According to DFT (LDA), a film with its surfaces parallel to the (100) planes of YMnSiN (about 7 Å thick (on the ordered crystal's own axes), with Fe for the outermost Mn) has a vacuum work function of 3.96 eV.

At the DFT-r2SCAN level, a film with its surfaces parallel to the (101̄0) planes of Mg₃Y₂Au₄ (about 8 Å thick (on the ordered crystal's own axes), with Ag for the outermost Au) shows a vacuum work function of 3.38 eV.

At the HISS level, the tetragonal Sr₄Au₂N(100) surface (I4/mmm, tetragonal) (12.6 Å film) shows a vacuum work function of 2.50 eV.

At the DFT-HSE06 level, the (11-20) surface of Hf3O (P6322) (11.0 Å film) shows a vacuum work function of 3.37 eV.

According to DFT-PBEsol, a (111) film of Sr2Rh (about 8 Å thick, with Ca for the outermost Sr) has a vacuum work function of 2.70 eV.

According to HSE12, a film with its surfaces parallel to the (001) planes of TaNb₂ (about 10 Å thick, with Hf for the outermost Nb) has a vacuum work function of 3.30 eV.

At the SOGGA level, the (100) surface of YPtAu2 (I4/mmm) (4.1 Å film) shows a vacuum work function of 4.02 eV.

At the DFT-r2SCAN level, the monoclinic CaMg₅Sn₆(010) surface (C2/m, monoclinic) (14.3 Å film) shows a vacuum work function of 3.76 eV.